Computed values

Within r2SCAN, KNaCu6S4 [R-3m, rhombohedral] is found to have a volume per atom of 22 Å3/atom.

Within a learned potential, on a structure that the potential relaxed and DFT didn't, Be2Zn [P6_3/mmc, hexagonal] is found to have a volume of the MLFF-optimized structure without DFT optimization of 9.98 Å3/atom, an energy of formation ΔEf from a machine-learned interatomic potential at the geometry optimized with that potential rather than DFT of 0.077 eV per atom and an energy relative to competing phases from a machine-learning potential, on a geometry optimized with the potential but not with DFT of 77 meV per atom.

BaRu2Ge2 [I4/mmm, tetragonal] (spin-orbit: if heavy) was studied in anisotropic Eliashberg theory in r²SCAN, where its anisotropic Eliashberg Tc (r2SCAN, with any spin-orbit correction) equals 0.0 K.

The (3 3 1) surface plane of Fe2CoRh [Fm-3m, cubic] was studied in r2SCAN, where its surface formation energy equals 2.5 J/m^2.

Ag2MgSiTe4 [Pnma, orthorhombic] was studied in r2SCAN, where its ρ_calc equals 4.98 g/cm3, its ΔE vs. competing phases equals 50 meV per atom and its E_coh equals 2.95 eV per atom.

Within r2SCAN, Co2Be11 [I-43m, cubic] is found to have a magnetic moment per atom of 0.0 μB/atom.

DyLuS3 [Pnma, orthorhombic] (spin-restricted) was studied in r²SCANh (remark: 4f levels left out), where its computed smallest direct gap equals 3.46 eV.

ScNb4MoB12 [P6/mmm] was studied in r2SCAN, where its ρ_calc equals 6.41 g/cm3, its ΔE vs. competing phases equals 51 meV per atom, its E_coh equals 6.83 eV per atom and its density of states at the Fermi level equals 0.32 per eV per atom.

Within r²SCAN+rVV10, Mg2IrAs [F-43m, cubic] is found to have a volume per atom of 16 Å3/atom.

Within r2SCAN, Ti3Cu2O [P4_132, cubic] is found to have a ρ_calc of 6.32 g/cm3, a ΔE vs. competing phases of 38 meV per atom, an E_coh of 5.14 eV per atom and a density of states at the Fermi level of 0.67 per eV per atom.

ScSbO4 [I4_1md, tetragonal] was studied in r2SCAN, where its direction-averaged CLTE at 300 K (full QHA with r2SCAN) equals 3.8 10⁻⁶/K, its proportion of the positive part of the thermal expansion coefficient α at 300 K cancelled by phonons with Grüneisen parameter γ < 0, from the r2SCAN functional equals 15 % and its κ_lat/α_linear (r2SCAN, 300 K) equals 5.22 MW/m.

Within r2SCAN, SiB [P6_3/mmc, hexagonal] is found to have an inverse absorption coefficient α⁻¹ at 30.4 nm from time-dependent density functional theory of 133.4 nm, an inverse absorption coefficient α⁻¹ at 58.4 nm from time-dependent density functional theory of 17.6 nm, a R(30.4 nm) from TDDFT of 0.57 % and a R(58.4 nm) from TDDFT of 26.9 %.

Lu2TlC [P6_3/mmc, hexagonal] was studied in r2SCAN, where its ρ_calc equals 11.20 g/cm3, its ΔE vs. competing phases equals -15 meV per atom, its E_coh equals 5.15 eV per atom and its density of states at the Fermi level equals 0.38 per eV per atom.

Within r2SCAN, CdZnSb3As [P2_1/c, monoclinic] is found to have a ρ_calc of 5.50 g/cm3, a ΔE vs. competing phases of 14 meV per atom and an E_coh of 2.28 eV per atom.

The (12-32) surface of CaY3Sc4Te8 [R-3m] was studied in r2SCAN, where its surface formation energy equals 0.6 J/m^2.

Within the bands' velocities (r²SCAN, with PBEsol's spin-orbit correction), Zr4Mo3Re3Tc2 [P-6m2, hexagonal] (spin-orbit: if heavy) is found to have a Drude plasma frequency from r2SCAN, SOC-corrected where applicable of 2.98 eV.